At the HSE06 level, Rb2NaAgTiSe4 (C222) (remark: doubtful: it includes the strain energy of another functional's geometry) shows a mixing enthalpy with respect to C222 Rb2Ag2TiSe4 and C222 Rb2Na2TiSe4 of -7.351 meV/atom.